Simulation summary

1. hexagonal zirconium (P6₃/mmc, #194), Sb dissolved: RPBE on r2SCAN geometries (remark: the same calculation in r2SCAN missed its lab check on differences between solutes) equilibrium activation energy for diffusion by the vacancy mechanism, relative to its most stable site 2.78 eV
2. cubic molybdenum (Im-3m, #229), complex of an interstitial H atom and a substitutional S_Mo defect, 108-site supercell, 2.95 Å apart, sharing no host neighbours, H beside 4 Mo: PBEsol on rescaled r2SCAN geometries (remark: not checked against measurements) binding energy (positive for attraction) 0.202 eV
3. theta-alumina, Al monovacancy, on the Al site with 4 O neighbours at a mean 1.77 Å, net spin 3 μB at charge +2 and 2 μB at charge +1: HISS (remark: the same atoms are lower as another defect; the spin is unsure; such values missed their lab check) effective phonon frequency ħΩ for charge state +2 in the +2/+1 configuration coordinate diagram 52 meV, reorganisation energy λ for q = +1, starting at the q = +2 equilibrium geometry 1.85 eV, dimensionless Huang–Rhys coupling constant S for the defect relaxing in charge state +1 from its charge +2 geometry 30, effective phonon frequency ħΩ for charge state +1 in the +2/+1 configuration coordinate diagram 56 meV, 0 K emission peak width (FWHM) for capture of a CBM electron by the +2 charge state 0.86 eV
4. single Bi adatom at a close-packed step on vicinal Ta(110): transition-state theory on PBEsol (remark: the same calculation in r2SCAN+rVV10 missed its lab check on barriers) step-edge diffusion hop rate per path along the lower side of the step at 25 °C 5600 s⁻¹, step-edge diffusion hop rate per path along the lower side of the step at 100 °C 280000 s⁻¹, step-edge diffusion hop rate per path along the lower side of the step at 250 °C 2.4e+07 s⁻¹, step-edge diffusion hop rate per path along the lower side of the step at 400 °C 2.9e+08 s⁻¹
5. decomposition of surface-bound HCOOH to surface-bound COOH and hydrogen adatom on Ir(100): rev-vdW-DF2 length of the breaking C-H bond in the transition state 1.18 angstrom, abs(ν_imag) at the TS, rigid slab 348 1/cm, total net Bader charge of the adsorbed species in the TS geometry -0.24 e, ZPE correction to the forward barrier -0.08 eV
6. dimerized Si₀.₅Ge₀.₅(100) (2×1) with one Cl adsorbed on every dimer atom, one impact of a neutral 35 eV Ar atom, incident along the normal, aimed at a point 0.1 Å from the middle of the widest gap between the top atoms, on a line that passes 1.85 Å from Ge 1.2 Å below the top and 0.23 Å from Ge 2.5 Å below the top, slab at 0 K, depths below the host's highest atom, negative above it: r2SCAN molecular dynamics (remark: one trajectory, not a mean) projectile KE after 1 fs 35.03 eV, projectile KE after 6 fs 34.98 eV, projectile KE after 11 fs 34.71 eV, projectile KE after 16 fs 34.17 eV, projectile KE after 21.1 fs 33.82 eV, projectile KE after 26.2 fs 34.01 eV
7. the aqueous oxidation of the Si-Si bond of Si(SiH3)2F-SiH3 (a cluster model of silicon) by peracetic acid with HF, 3 further explicit waters, etchant at 1 mol/L, its parts already together, multistep oxidation: PBE0-D3(BJ)/SMD//B3LYP-D4 (remark: this method missed its lab check) overall free-energy barrier ΔG‡ (25 °C, largest climb from the reactants or any earlier minimum) 70.0 kJ mol⁻¹, log10(k_Eyring/s⁻¹) per bond at 25 °C with 1 mol/L pre-associated etchant 0.5
8. indium phosphide, P on the In site neighboring Si replacing In, charge +2, spin 1/2, about Cs symmetry, nucleus: P with 1 P at 2.25 Å and 3 In at 2.63 to 2.66 Å, 4.29 Å from the atom with the most spin: PBEsol on HSE06 geometries (remark: the isotropic part lacks core polarization; in a test radical the isotropic part was over 25% off the all-electron value) isotropic ³¹P hyperfine coupling constant 88.9 MHz, ³¹P anisotropic hyperfine coupling constant b (A∥ = a + 2b) 23.1 MHz
9. bare (100)-oriented silicon surface with asymmetric dimers in a primitive (2×2) pattern, N atom (in C12H29N3Ta; bonded to C and Ta, and to Si of the surface) of reacted Ta(NtBu)(NEt2)3 (split into C12H29N3Ta (on Si) and C4H10N (on Si)), coverage 0.42 per nm²: r2SCAN on r2SCAN+rVV10 geometries (remark: other products may be lower) ground-state Bader charge of N -1.60 e, Bader atomic charge q(N) in the core-hole final state, hole charge counted -1.36 e, adsorbate's uptake of Bader electrons in response to core ionisation (overstates the charge transfer) 0.40
10. gaseous Mo(SiH3O)(acac)2(OH), acac: acetylacetonate: PBE0-D3(BJ)//ωB97X-D3(BJ) (remark: the singlet is spin-contaminated, so the true gap may be twice this) E(singlet) − E(triplet) 34.5 kJ mol⁻¹
11. the aqueous cleavage of the Si-O bond of Si(OSiH3)F2-OSiH3 (a cluster model of SiO2) by acid hydrolysis with H3O⁺, 2 further explicit waters, etchant at 1 mol/L, associative path: PBE0-D3(BJ)/SMD//B3LYP-D4 (remark: this method missed its lab check; the change with temperature is unreliable; a lower path may exist; probably too high, as the hydronium must stay beside the bond) lg(k/s⁻¹) per bond from Eyring theory at 80 °C and c(etchant) = 1 mol/L -1.6, lg(k/s⁻¹) per bond from Eyring theory at 160 °C and c(etchant) = 1 mol/L -0.6
12. aqueous acid hydrolysis with H₃O⁺ of the Hf–O bond of Hf(OSiH₃)₂(OH)–OSiH₃ (cluster model of Hf silicate), 3 further explicit waters, etchant at 1 mol/L, hydrolysis: PBE0-D3(BJ)/SMD//B3LYP-D4 (remark: this method missed its lab check; the metal has fewer neighbors than in many solids, so may react far more easily than its film; the metal may hold too few waters; ωB97M-V's barriers on metals are below measured ones; forms with a further bridge, which can be much lower, were left out) overall free-energy barrier ΔG‡ (25 °C, largest climb from the reactants or any earlier minimum) 64.6 kJ mol⁻¹, lg(k/s⁻¹) per bond from Eyring theory at 25 °C and c(etchant) = 1 mol/L 1.5
13. trigonal diniobium nitride (P-31m, #162), Ga diffusion via vacancies, on Nb's site, paired with a vacancy of Nb: optB86b-vdW on r2SCAN geometries (remark: not checked against measurements; activation energies built on it missed their lab check) migration barrier within the (001) plane 3.13 eV, upper bound on the 3D migration barrier 3.46 eV, E_saddle,max (solute hops) − E_min (solute–vacancy pair) 0.48 eV
14. amorphous oxide with a metal composition of In:Ga:Zn = 1:3:6, O atom (bonded to 1 In, 1 Ga and 2 Zn at 1.92 to 2.17 Å), defect-free, quenched sample 8: r2SCAN with semicore states (remark: such values missed their lab check; a learned potential made the glass) NQCC C_Q for ¹⁷O -2.00 MHz
15. the gas-phase ligand exchange Pt(MeCp)(CH3)3 + SiH(CH3)3 → PtH(MeCp)(CH3)2 + Si(CH3)4: transition-state theory with Eckart tunneling on r2SCAN-D4//ωB97X-D3(BJ) (remark: not checked against measurements; part of the path wasn't followed, so the barrier may be higher; a far lower saddle may exist; another path may be far faster) log₁₀ of the rate coefficient in cm³ molecule⁻¹ s⁻¹ at 100 °C in the high-pressure limit -39.7, log₁₀ of the rate coefficient in cm³ molecule⁻¹ s⁻¹ at 200 °C in the high-pressure limit -34.7, log₁₀ of the rate coefficient in cm³ molecule⁻¹ s⁻¹ at 300 °C in the high-pressure limit -31.5, log₁₀ of the rate coefficient in cm³ molecule⁻¹ s⁻¹ at 400 °C in the high-pressure limit -29.2
16. Ruddlesden-Popper Sr₅Ti₄O₁₃ with 1 Ti replaced by Hf per 2 formula units, stress-free, space group C2, the ideal Ruddlesden-Popper cell's axes a ≤ b: LDA (remark: not checked against measurements; functionals disagree on whether it's polar; includes local shifts around the defects) site-averaged Ti polar displacement δa 0.000 angstrom, mean polar off-centring of titanium along the b axis 0.000 angstrom, average c-axis polar displacement of titanium atoms 0.001 angstrom, ionic contribution to the polarization based on formal charges 0.5 μC/cm²